Computed values

InGa5Al2N8 in P-4m2, O substituting for N (next to 1 Al and 3 Ga), 1 in 16 by r2SCAN → lattice constant a 6.434 Å, lattice constant c 4.537 Å, mean distance from the doped site to its 4 nearest neighbours 2.033 Å, change in volume per atom 1.229 %
L12 NbIr₃, tantalum incorporated on the iridium sublattice, 1 out of 24 by r2SCAN → lattice constant a 3.911 Å, mean distance from the doped site to its 12 nearest neighbours 2.790 Å, change in volume per atom 0.913 %
K₃CrH₆ in Fm3̄m by HSE06 → lattice constant a 8.513 Å, density 1.887 g/cm³, mean distance to the nearest neighbour 2.076 Å, shortest distance between two atoms 1.739 Å
B₅N₃As₂ in Cm, antimony incorporated on the arsenic sublattice (site 1 of 2), 1 out of 6 by r2SCAN → lattice constant a 9.632 Å, lattice constant b 2.927 Å, lattice constant c 7.225 Å, mean distance from the doped site to its 4 nearest neighbours 2.112 Å, change in volume per atom 2.742 %